Calculated properties

| Crystal | Space group | System | Method | Remark | Result |
|---|---|---|---|---|---|
| vacancy-ordered double perovskite Rb2SnBr6 | Fm-3m | -0.5% biaxial strain in the (110) plane | GLLB-SC | doubtful | direction-averaged hole mass m_h (harmonic mean) 1.492 mₑ |
| intermetallic Fe2PtNi | Pmmm | constrained to the Fe2PtPd lattice | GGA-PBEsol | - | average nearest-neighbour interatomic distance 2.586 Å; mean distance d_avg of the 12 nearest atoms from the Ni site 2.639 Å |
| WZrS3Se | - | sheet, on the lattice of WMoS3Se | GGA-PBEsol | doubtful | electron work function 5.57 eV |
| intermetallic CrCoCuGa | P4mm | under 12 GPa | CHGNet 0.3.0 (machine-learned potential) | doubtful: it relaxed to a cell whose proportions differ from the given one's by over 8% | cell volume per atom 11.5 A^3/atom |
| Sr2ZrNbO6 | I4/m | +2.4% biaxial strain in the (100) plane | CHGNet 0.3.0 (machine-learned potential) | - | strain energy per atom 8.675 meV/atom; average in-plane stress (tensile positive) 3.896 GPa |
| intermetallic RuIr | C2/m | - | SCAN | - | DOS within ~0.2 eV of E_F 0.837 states/eV per atom; average electron speed at the Fermi level 6.823 10⁵ m/s |
| hafnium zirconium niobium oxide Hf2ZrNbO8 | R3m | - | MACE-MPA-0 (machine-learned potential) | - | C44 163.7 GPa; ν_H 0.337; longitudinal wave speed c_L in a polycrystal 6.754 km s⁻¹; polycrystalline shear wave velocity 3.352 km s⁻¹; θ_D from elastic constants 504.6 K |
| Al4Bi2AsSb | P-42m | - | r²SCAN | - | average electron effective mass 0.06 mₑ |